Relaxed structures from a DFT study of interstitial O near the interface of amorphous HfO2 on amorphous InGa3Zn2O8

They can include metastable forms and reference structures, such as a clean host or a free molecule. Learned potentials proposed many of the starting structures, and made any amorphous part.

A periodic cell (Ga30Hf40In10O161Zn20), relaxed in r2SCAN:
261
Lattice="11 0 0 0 11 0 0 0 25.96" pbc="T T T"
O 6.306 8.392 0.019
Ga 0.902 4.825 0.187
O 0.695 1.319 0.381
Ga 1.84 9.344 0.562
O 4.542 5.721 0.744
O 4.313 10.978 0.674
O 10.307 5.809 0.944
O 0.525 8.07 0.854
O 3.473 8.44 0.919
Zn 4.819 1.87 1.007
In 9.799 2.427 1.108
O 7.738 9.953 1.315
Zn 7.334 0.839 1.717
O 1.86 5.497 1.675
O 7.208 5.836 1.704
Zn 7.107 7.954 1.784
In 9.827 9.786 1.822
O 1.089 10.359 1.952
Ga 1.45 1.277 2.14
O 6.268 2.606 2.145
Zn 5.742 4.558 2.094
Ga 4.532 9.759 2.103
O 3.201 2.017 2.193
Ga 0.539 6.759 2.275
O 9.044 7.755 2.341
O 0.629 3.019 2.385
O 9.381 0.843 2.472
Ga 8.918 5.601 2.537
In 3.495 6.753 2.47
O 8.938 3.711 2.563
Zn 2.663 3.829 2.712
O 5.256 8.062 2.867
O 5.799 0.045 2.981
O 1.741 7.84 3.162
O 4.267 4.896 3.389
O 3.38 10.143 3.499
Zn 7.596 2.845 3.638
O 10.614 5.788 3.561
Zn 4.08 0.989 3.727
Ga 1.535 9.646 3.745
Ga 0.182 4.056 3.886
O 10.33 9.621 3.976
O 1.199 0.744 4.077
O 8.193 6.038 4.293
In 10.104 0.775 4.508
In 9.076 7.941 4.496
Ga 6.764 10.638 4.473
O 1.916 4.269 4.564
Ga 5.457 7.878 4.728
O 7.116 8.874 4.701
O 8.029 0.972 4.931
O 3.482 6.897 4.895
O 10.259 2.952 5.03
O 6.616 3.55 5.091
Ga 3.477 5.05 5.175
O 3.69 1.97 5.272
Ga 7.221 5.183 5.548
O 1.632 9.307 5.605
O 5.9 6.425 5.726
O 5.868 0.229 5.97
In 1.913 1.239 6.032
Zn 5.067 2.907 6.163
Ga 2.771 8.018 6.152
O 4.587 8.685 6.362
O 9.739 7.897 6.464
O 10.818 0.309 6.553
Zn 0.033 9.299 6.708
Ga 7.439 1.111 6.764
Ga 10.447 3.398 6.802
O 4.077 4.526 6.854
Ga 4.75 10.377 7.129
O 1.055 2.646 7.32
O 10.527 5.146 7.295
O 7.927 5.197 7.276
O 3.038 0.011 7.41
Zn 5.658 7.209 7.431
O 9.073 2.313 7.541
O 6.29 2.323 7.569
Ga 9.101 6.626 7.633
O 2.032 7.441 7.734
O 8.294 10.741 7.76
Ga 9.904 0.623 8.181
O 7.391 7.649 8.247
Zn 0.911 5.891 8.287
O 5.769 10.426 8.641
In 7.683 3.605 8.656
O 0.399 9.809 8.673
Ga 4.19 4.67 8.789
O 4.527 6.651 8.896
Ga 7.427 9.425 8.872
Ga 2.199 10.342 8.92
Zn 1.749 2.663 9.041
Zn 5.413 1.56 9.192
O 3.747 2.89 9.195
O 10.184 6.905 9.217
Ga 2.834 7.4 9.486
O 6.002 4.623 9.605
O 2.345 5.48 9.613
O 3.457 9.185 9.617
O 1.938 0.79 9.976
O 9.885 0.988 9.996
O 7.162 2.035 10.039
Ga 10.708 8.696 10.033
O 8.924 9.309 10.131
In 6.279 6.647 10.228
O 8.84 4.175 10.429
O 6.386 8.834 10.51
O 1.323 7.851 10.637
Ga 9.518 5.887 10.681
Ga 4.846 9.923 10.723
O 4.795 0.75 10.814
O 1.06 3.17 10.75
Ga 8.304 0.946 10.99
Zn 0.463 0.451 11.116
O 8.109 6.864 11.216
In 3.253 2.017 11.287
Ga 1.768 4.821 11.398
Zn 7.117 3.473 11.468
O 10.946 5.395 11.699
Ga 7.927 8.791 11.703
O 3.446 4.052 11.764
O 4.981 6.756 11.874
O 0.041 9.601 11.878
In 10.171 3.204 12.05
O 7.675 10.668 12.155
O 8.233 2.125 12.477
Ga 1.092 8.065 12.546
O 4.509 9.49 12.466
Ga 4.633 5.138 12.556
O 10.795 1.274 12.71
O 6.179 4.206 12.88
O 2.072 6.36 12.873
O 2.599 0.964 12.951
Zn 5.633 8.113 13.216
O 1.091 3.703 13.334
O 7.549 8.252 13.424
Zn 10.253 10.445 13.436
O 10.539 7.432 13.486
Zn 3.357 10.29 13.688
O 9.502 4.379 13.754
Hf 0.209 5.533 13.897
Hf 7.248 0.795 13.978
Hf 1.272 1.883 14.146
O 2.05 8.677 14.117
O 5.495 1.934 14.323
O 4.33 5.277 14.43
Zn 8.846 7.375 14.544
O 8.79 10.648 14.686
Hf 3.158 6.971 14.755
Hf 5.771 3.924 14.912
O 4.902 8 15.009
O 0.482 10.988 15.04
O 8.062 2.125 15.342
O 6.036 10.642 15.258
O 10.648 2.411 15.359
O 1.668 5.676 15.376
O 2.585 2.338 15.607
O 3.229 10.645 15.609
O 7.26 4.966 15.677
O 10.102 5.84 15.7
Hf 9.19 3.938 15.77
Hf 4.609 1.096 16.02
Hf 9.686 0.849 16.064
Hf 1.478 9.587 16.221
O 7.903 7.667 16.286
Hf 6.164 8.914 16.447
O 4.989 3.176 16.576
O 2.672 7.719 16.632
O 0.004 8.059 16.651
O 0.103 4 17.128
Hf 0.719 6.174 17.092
Hf 1.928 3.028 17.349
O 10.392 10.402 17.33
O 5.519 7.237 17.535
O 5.954 1.033 17.567
Hf 7.183 5.954 17.612
O 8.592 4.375 17.706
Hf 9.284 8.577 17.702
O 7.658 9.822 17.732
O 9.421 1.74 17.893
O 3.476 1.782 18.006
O 5.042 9.639 18.037
O 2.17 10.03 17.995
O 2.299 4.902 18.057
O 5.728 4.66 18.332
Hf 3.714 8.058 18.441
O 0.987 1.682 18.522
Hf 5.296 2.656 18.651
O 8.506 7.007 18.763
Hf 10.081 3.527 18.893
O 10.808 5.761 18.944
O 1.675 7.531 19.04
Hf 10.218 0.275 19.215
Hf 6.513 10.896 19.221
Hf 2.772 0.419 19.39
O 10.291 8.932 19.434
O 6.358 5.264 19.524
O 6.997 2.117 19.697
O 3.855 6.469 19.734
Hf 1.797 5.64 19.945
O 4.744 0.879 20.008
O 3.309 9.413 20.143
O 8.419 10.798 20.124
O 0.791 3.844 20.264
O 8.951 4.438 20.335
O 9.96 1.963 20.418
O 4.6 3.457 20.446
O 0.91 10.897 20.368
Hf 9.522 6.369 20.52
Hf 1.05 8.825 20.551
O 6.217 9.701 20.925
O 2.522 1.741 21.057
Hf 4.763 5.368 21.245
Hf 7.574 3.227 21.276
O 0.417 6.839 21.276
O 8.186 7.665 21.348
Hf 0.643 2.188 21.473
O 2.662 5.545 21.773
Hf 8.188 9.623 21.806
Hf 4.452 9.047 21.892
Hf 4.312 2.019 22.004
O 6.694 4.911 21.997
O 10.349 9.449 21.962
O 5.36 7.183 22.064
O 2.358 8.415 22.186
O 6.3 2.087 22.517
O 9.19 5.701 22.55
O 4.287 10.966 22.53
O 8.732 2.761 22.893
O 4.286 3.967 22.917
Hf 7.293 6.688 22.984
O 0.529 3.401 23.081
Hf 1.675 6.757 23.105
O 0.531 0.889 23.215
O 7.198 8.733 23.46
O 8.736 10.742 23.501
Hf 9.75 4.265 23.815
Hf 10.732 10.134 23.768
O 3.24 1.708 24.034
O 0.39 8.185 24.001
O 4.326 8.918 24.034
Hf 7.168 2.19 24.424
O 3.144 6.346 24.414
O 0.339 5.757 24.505
O 5.833 5.947 24.484
Hf 3.979 10.852 24.575
O 6.129 0.302 24.717
Hf 1.337 2.149 24.657
Hf 4.192 4.462 24.813
O 8.441 6.728 24.79
O 8.095 3.947 25.008
O 1.968 10.282 24.962
Hf 7.547 9.927 25.143
O 5.484 2.992 25.415
Hf 10.223 7.327 25.403
Hf 4.67 7.441 25.374
O 10.725 3.461 25.512
O 2.371 3.809 25.472
O 9.654 9.412 25.52
Zn 7.274 5.476 25.805
O 8.274 1.302 25.896

A periodic cell (Ga30Hf40In10O161Zn20, charge -2), relaxed in r2SCAN:
261
Lattice="11 0 0 0 11 0 0 0 25.96" pbc="T T T"
O 6.245 8.516 0.087
Ga 0.923 4.853 0.166
O 0.713 1.329 0.346
Ga 1.834 9.357 0.561
O 4.301 0.012 0.687
O 4.511 5.777 0.832
O 10.313 5.822 0.94
O 0.524 8.083 0.868
Zn 4.827 1.907 0.969
O 3.452 8.473 0.966
In 9.79 2.474 1.056
O 7.778 9.979 1.351
Zn 7.349 0.871 1.707
O 1.849 5.512 1.688
O 7.205 5.858 1.717
Zn 7.121 7.973 1.766
In 9.852 9.813 1.812
O 1.096 10.384 1.948
Ga 1.45 1.302 2.105
O 6.267 2.636 2.138
Zn 5.709 4.596 2.079
Ga 4.538 9.774 2.094
O 3.202 2.043 2.173
Ga 0.533 6.774 2.276
O 9.408 0.892 2.449
O 0.622 3.033 2.354
O 9.052 7.762 2.35
Ga 8.916 5.637 2.535
In 3.484 6.769 2.519
O 8.962 3.744 2.562
Zn 2.651 3.849 2.695
O 5.255 8.083 2.893
O 5.806 0.066 2.956
O 1.721 7.864 3.181
O 4.251 4.876 3.42
O 3.391 10.169 3.5
Zn 7.599 2.881 3.613
O 10.61 5.807 3.568
Zn 4.085 1.02 3.696
Ga 1.546 9.681 3.739
Ga 0.151 4.059 3.852
O 10.332 9.652 3.965
O 1.206 0.771 4.063
O 8.193 6.063 4.304
Ga 6.775 10.655 4.438
In 10.107 0.8 4.483
In 9.095 7.962 4.49
O 1.879 4.241 4.562
Ga 5.492 7.906 4.732
O 7.139 8.899 4.71
O 8.029 0.99 4.903
O 3.438 6.871 4.895
O 10.243 2.961 5.015
O 6.63 3.562 5.087
O 3.691 1.996 5.248
Ga 3.433 5.029 5.177
Ga 7.214 5.201 5.542
O 1.642 9.339 5.599
O 5.877 6.431 5.714
O 5.852 0.248 5.918
In 1.914 1.279 6.014
Zn 5.065 2.933 6.14
Ga 2.754 8.019 6.127
O 4.575 8.691 6.332
O 9.764 7.914 6.449
O 10.82 0.329 6.531
Ga 7.422 1.128 6.729
Zn 0.048 9.319 6.704
Ga 10.438 3.416 6.783
O 4.051 4.525 6.853
Ga 4.738 10.393 7.08
O 10.513 5.167 7.248
O 1.042 2.662 7.314
O 7.913 5.212 7.271
O 3.038 0.042 7.394
Zn 5.638 7.201 7.429
O 6.272 2.329 7.541
O 9.056 2.337 7.515
Ga 9.081 6.656 7.612
O 2.01 7.445 7.704
O 8.289 10.759 7.706
Ga 9.889 0.65 8.136
O 7.391 7.681 8.154
Zn 0.887 5.888 8.271
In 7.648 3.617 8.64
O 5.776 10.449 8.573
O 0.417 9.813 8.656
Ga 4.134 4.66 8.789
Ga 7.408 9.433 8.803
O 4.499 6.663 8.886
Ga 2.205 10.37 8.909
Zn 1.727 2.671 9.052
Zn 5.395 1.538 9.16
O 3.726 2.867 9.182
O 10.17 6.904 9.191
Ga 2.805 7.403 9.453
O 5.95 4.62 9.563
O 2.325 5.467 9.572
O 3.445 9.191 9.592
O 9.885 0.979 9.948
O 1.942 0.811 9.978
O 7.139 2.033 9.999
Ga 10.707 8.703 10.011
O 8.907 9.303 10.057
In 6.209 6.613 10.248
O 8.779 4.176 10.415
O 6.33 8.803 10.434
Ga 9.48 5.879 10.646
O 1.319 7.833 10.603
O 0.927 3.225 10.683
Ga 4.817 9.893 10.74
O 4.778 0.715 10.778
Ga 8.3 0.946 10.923
Zn 0.458 0.481 11.101
O 8.066 6.866 11.136
In 3.284 2.01 11.305
Ga 1.692 4.82 11.4
Zn 7.097 3.444 11.479
Ga 7.884 8.793 11.605
O 3.374 4.054 11.699
O 10.896 5.459 11.687
O 0.052 9.585 11.825
O 4.962 6.703 11.915
O 7.62 10.656 12.026
In 10.145 3.195 12.052
O 8.241 2.092 12.429
Ga 1.096 8.033 12.525
O 4.457 9.469 12.476
Ga 4.546 5.093 12.593
O 10.793 1.272 12.685
O 5.983 3.986 12.835
O 2.039 6.335 12.844
O 2.559 1.035 12.964
Zn 5.591 8.096 13.239
O 1.028 3.725 13.286
O 7.498 8.278 13.308
Zn 10.348 10.448 13.418
O 10.531 7.457 13.501
Zn 3.254 10.324 13.641
O 9.411 4.394 13.684
Hf 7.278 0.706 13.888
Hf 0.127 5.521 13.9
O 2.048 8.657 14.078
O 5.495 1.638 14.212
Hf 1.226 1.932 14.222
O 4.221 5.165 14.443
Zn 8.873 7.647 14.473
O 8.855 10.577 14.604
Hf 3.12 6.938 14.771
Hf 5.609 3.695 14.894
O 0.489 0.018 15.04
O 4.949 7.833 15.04
O 6.22 10.423 15.208
O 7.989 1.985 15.332
O 10.49 2.44 15.265
O 1.6 5.713 15.352
O 7.137 4.711 15.513
O 3.133 10.692 15.552
O 2.285 2.555 15.735
Hf 8.979 3.941 15.7
O 10.067 5.709 15.711
Hf 9.654 0.835 16.023
Hf 4.835 0.655 16.07
O 8.055 7.801 16.183
Hf 1.424 9.57 16.277
O 4.884 2.668 16.393
Hf 6.223 8.747 16.451
O 2.696 7.774 16.61
O 0.017 7.984 16.702
Hf 0.603 6.05 17.087
O 0.062 3.909 17.238
O 10.382 10.34 17.256
Hf 1.913 3.046 17.55
O 4.802 9.741 17.554
O 6.115 0.963 17.65
O 8.484 4.32 17.741
Hf 9.251 8.525 17.735
O 5.608 7.302 17.776
O 9.413 1.648 17.895
O 5.48 4.486 17.918
O 7.585 9.705 17.917
O 2.258 5.025 18.008
O 2.149 10.008 18.039
Hf 6.929 5.719 18.155
O 3.476 1.933 18.267
Hf 3.704 8.12 18.416
O 1.013 1.477 18.5
Hf 5.371 2.652 18.558
O 8.533 7.01 18.836
Hf 9.979 3.435 18.897
O 10.81 5.796 19.007
O 1.744 7.586 19.138
Hf 10.381 0.22 19.171
Hf 6.721 0.035 19.363
Hf 2.861 0.391 19.43
O 10.364 9.022 19.437
O 7.129 2.159 19.684
O 3.91 6.427 19.735
Hf 1.821 5.675 19.934
O 4.858 0.855 20.063
O 0.926 3.765 20.091
O 6.705 5.362 20.08
O 3.518 9.415 20.106
O 8.563 10.838 20.216
O 10.102 1.891 20.381
O 9.078 4.348 20.483
O 1.044 10.88 20.469
O 5.002 3.446 20.56
Hf 9.49 6.327 20.555
Hf 1.037 8.825 20.608
O 2.626 1.781 21.03
O 6.321 9.739 20.976
Hf 7.348 3.457 21.238
Hf 4.828 5.411 21.281
O 0.403 6.833 21.321
Hf 0.732 2.191 21.421
O 8.258 7.707 21.45
O 2.679 5.558 21.771
Hf 4.54 9.069 21.893
Hf 8.265 9.662 21.866
Hf 4.391 2.002 22.005
O 10.413 9.461 22.021
O 5.403 7.215 22.11
O 2.422 8.421 22.169
O 6.339 2.048 22.533
O 6.594 4.894 22.467
O 9.17 5.75 22.646
O 4.316 10.967 22.555
O 8.651 2.852 22.852
O 4.199 3.939 22.924
O 0.559 3.421 23.026
Hf 7.31 6.742 23.058
Hf 1.706 6.777 23.096
O 0.592 0.918 23.21
O 7.192 8.819 23.512
O 8.806 10.784 23.555
Hf 9.77 4.223 23.755
Hf 10.808 10.169 23.813
O 0.443 8.208 24.029
O 3.277 1.701 24.082
O 4.332 8.922 24.056
Hf 7.195 2.25 24.399
O 3.163 6.367 24.433
O 0.363 5.78 24.503
Hf 1.378 2.181 24.637
O 5.829 6.018 24.625
Hf 4.007 10.854 24.59
O 6.142 0.353 24.749
Hf 4.212 4.505 24.781
O 8.399 6.855 24.888
O 1.968 10.281 24.96
O 8.204 3.937 25.102
Hf 7.578 9.992 25.166
O 5.522 3.062 25.416
Hf 10.244 7.338 25.395
Hf 4.66 7.482 25.433
O 10.776 3.474 25.476
O 2.408 3.84 25.482
O 9.702 9.446 25.551
Zn 7.326 5.462 25.818
O 8.282 1.305 25.887

A periodic cell (Ga30Hf40In10O161Zn20, charge +2), relaxed in r2SCAN:
261
Lattice="11 0 0 0 11 0 0 0 25.96" pbc="T T T"
O 6.325 8.336 0.007
Ga 0.842 4.794 0.26
O 0.634 1.296 0.377
O 4.434 5.792 0.638
Ga 1.824 9.316 0.561
O 4.3 10.979 0.674
O 0.545 8.009 0.839
O 3.479 8.446 0.879
O 10.273 5.788 0.982
Zn 4.835 1.867 1.067
In 9.739 2.393 1.101
O 7.707 9.93 1.334
O 1.844 5.469 1.71
Zn 7.306 0.796 1.752
O 7.136 5.749 1.793
Zn 7.068 7.912 1.807
In 9.797 9.781 1.834
O 1.053 10.334 1.941
Ga 1.429 1.261 2.127
Ga 4.509 9.731 2.088
O 3.185 1.996 2.192
O 6.338 2.481 2.23
Ga 0.553 6.749 2.307
O 9.016 7.739 2.303
O 0.618 3.01 2.363
In 3.516 6.717 2.418
O 9.357 0.834 2.504
Ga 8.917 5.592 2.531
O 8.97 3.699 2.59
Zn 2.642 3.795 2.728
Zn 5.974 4.375 2.664
O 5.241 8.032 2.857
O 5.77 10.976 3
O 1.776 7.831 3.144
O 4.237 4.872 3.389
O 3.361 10.125 3.48
O 10.613 5.793 3.583
Zn 4.079 0.955 3.709
Zn 7.812 2.676 3.749
Ga 1.54 9.624 3.732
Ga 0.147 4.037 3.865
O 10.328 9.592 3.969
O 1.205 0.734 4.064
O 8.206 6.045 4.285
In 10.134 0.727 4.531
In 9.08 7.928 4.489
Ga 6.755 10.61 4.48
O 1.883 4.22 4.581
Ga 5.445 7.862 4.716
O 7.118 8.851 4.693
O 6.541 3.664 4.837
O 8.041 0.959 4.944
O 3.479 6.874 4.899
O 10.213 2.935 5.019
O 3.727 1.955 5.247
Ga 3.432 5.034 5.178
Ga 7.23 5.196 5.529
O 1.639 9.301 5.595
O 5.911 6.428 5.724
O 5.902 0.207 5.993
In 1.951 1.234 6.009
Zn 5.116 2.917 6.087
Ga 2.775 8.009 6.14
O 4.59 8.677 6.351
O 9.752 7.889 6.458
O 10.848 0.295 6.551
Zn 0.051 9.281 6.705
Ga 7.471 1.057 6.797
Ga 10.476 3.375 6.788
O 4.104 4.502 6.828
Ga 4.76 10.358 7.13
O 7.955 5.168 7.234
O 1.088 2.635 7.296
O 10.543 5.122 7.297
O 3.059 0.016 7.405
Zn 5.673 7.221 7.418
O 6.349 2.357 7.492
O 9.121 2.282 7.552
Ga 9.139 6.596 7.609
O 2.042 7.442 7.729
O 8.348 10.714 7.782
Ga 9.964 0.601 8.201
Zn 0.939 5.881 8.261
O 7.417 7.617 8.256
In 7.742 3.597 8.631
O 5.808 10.416 8.628
O 0.416 9.832 8.671
Ga 4.237 4.657 8.754
O 4.559 6.629 8.882
Ga 7.472 9.399 8.87
Ga 2.225 10.338 8.912
Zn 1.788 2.633 9.016
Zn 5.457 1.565 9.134
O 3.789 2.875 9.166
O 10.218 6.903 9.2
Ga 2.87 7.389 9.465
O 6.052 4.604 9.589
O 2.367 5.469 9.589
O 3.497 9.176 9.576
O 1.987 0.781 9.987
O 9.932 0.995 10.022
O 7.206 2.017 9.992
Ga 10.747 8.69 10.016
O 8.974 9.304 10.139
In 6.341 6.64 10.191
O 8.883 4.178 10.412
O 6.444 8.837 10.501
O 1.361 7.861 10.623
O 1.062 3.147 10.716
Ga 9.563 5.891 10.664
Ga 4.894 9.921 10.668
O 4.882 0.75 10.783
Ga 8.326 0.935 10.971
Zn 0.508 0.467 11.139
In 3.341 2.003 11.239
O 8.155 6.855 11.226
Ga 1.797 4.784 11.341
Zn 7.133 3.472 11.411
O 3.481 4.046 11.709
O 10.999 5.389 11.682
Ga 7.976 8.787 11.7
O 5.023 6.759 11.823
O 0.108 9.63 11.888
In 10.209 3.183 11.982
O 7.758 10.673 12.185
O 8.269 2.141 12.444
O 4.54 9.473 12.406
Ga 4.662 5.143 12.487
Ga 1.153 8.093 12.522
O 10.863 1.3 12.777
O 6.201 4.207 12.828
O 2.712 0.973 12.934
O 2.131 6.397 12.879
Zn 5.67 8.103 13.16
O 1.222 3.729 13.302
O 10.601 7.443 13.447
O 7.582 8.269 13.42
Zn 10.31 10.435 13.446
Zn 3.49 10.311 13.671
O 9.657 4.285 13.764
Hf 0.279 5.547 13.853
Hf 7.368 0.824 13.981
Hf 1.402 1.931 14.085
O 2.104 8.702 14.118
O 5.631 2.006 14.382
O 4.357 5.293 14.373
Zn 8.906 7.399 14.5
Hf 3.203 6.962 14.714
O 8.882 10.668 14.729
Hf 5.815 3.989 14.865
O 4.91 8.05 14.946
O 0.534 10.959 15.09
O 6.097 10.72 15.248
O 8.306 2.139 15.305
O 1.693 5.668 15.381
O 2.775 2.379 15.543
O 7.361 5.061 15.485
O 0.013 2.412 15.599
O 10.114 5.921 15.639
O 3.33 10.677 15.586
Hf 9.275 3.962 15.758
Hf 4.641 1.202 16.031
Hf 9.829 0.862 16.091
Hf 1.607 9.562 16.115
O 7.917 7.748 16.227
Hf 6.186 9.007 16.387
O 2.689 7.712 16.603
O 5.189 3.362 16.661
O 0.025 8.132 16.699
Hf 0.702 6.22 17.051
Hf 1.753 2.99 17.185
O 10.974 4.135 17.158
Hf 7.167 6.037 17.358
O 5.485 7.305 17.416
O 10.233 10.434 17.494
O 5.916 1.128 17.613
O 8.447 4.41 17.607
Hf 9.251 8.583 17.75
O 7.586 9.801 17.788
O 9.418 1.862 17.883
O 2.253 9.995 17.937
O 3.425 1.913 17.975
O 5.033 9.731 17.992
O 2.209 4.805 18.071
Hf 3.719 8.218 18.34
O 0.967 1.654 18.474
O 5.794 4.938 18.613
Hf 5.231 2.771 18.705
O 8.334 6.96 18.67
Hf 9.906 3.668 18.9
O 10.754 5.819 18.922
O 1.875 7.437 19.145
Hf 10.129 0.456 19.245
Hf 6.464 10.948 19.229
Hf 2.683 0.492 19.346
O 10.228 8.497 19.523
O 5.563 5.92 19.621
O 4.179 6.425 19.592
O 6.928 2.153 19.74
Hf 1.643 5.514 19.929
O 4.645 0.97 19.999
O 3.296 9.447 20.134
O 8.409 10.783 20.106
O 8.701 4.58 20.212
O 0.816 10.823 20.246
O 0.587 3.857 20.288
O 9.788 2.093 20.486
O 4.498 3.563 20.485
Hf 9.462 6.512 20.47
Hf 1.034 8.774 20.558
O 6.174 9.776 20.962
O 2.381 1.772 21.07
Hf 7.633 3.185 21.338
O 0.387 6.797 21.29
O 8.06 7.685 21.31
Hf 0.515 2.259 21.577
Hf 4.647 5.286 21.602
O 2.601 5.584 21.691
Hf 8.149 9.628 21.829
Hf 4.401 9.077 21.892
Hf 4.229 2 22.014
O 6.654 4.862 21.979
O 10.304 9.449 21.958
O 5.293 7.195 22.089
O 2.295 8.42 22.188
O 6.241 2.119 22.52
O 9.16 5.687 22.454
O 4.213 10.992 22.521
O 8.714 2.798 22.999
O 4.191 3.916 23.033
Hf 7.294 6.651 22.977
O 0.473 3.476 23.128
Hf 1.585 6.752 23.115
O 0.444 0.911 23.224
O 7.286 8.659 23.521
O 8.699 10.746 23.507
Hf 10.688 10.123 23.778
Hf 9.621 4.394 23.948
O 3.15 1.693 24.03
O 0.307 8.16 23.997
O 4.298 8.958 24.011
O 3.147 6.331 24.296
Hf 7.112 2.159 24.452
O 5.831 5.918 24.45
O 0.319 5.762 24.566
Hf 3.917 10.87 24.595
O 6.077 0.279 24.684
Hf 1.264 2.167 24.676
O 8.509 6.418 24.752
Hf 4.13 4.463 24.98
O 1.909 10.253 24.952
O 8.024 3.868 25.142
Hf 7.513 9.943 25.179
Hf 4.663 7.451 25.307
O 5.43 2.965 25.46
O 10.665 3.458 25.533
O 2.314 3.787 25.54
Hf 10.176 7.319 25.45
O 9.612 9.377 25.529
O 8.231 1.209 25.884
Zn 7.126 5.393 25.892
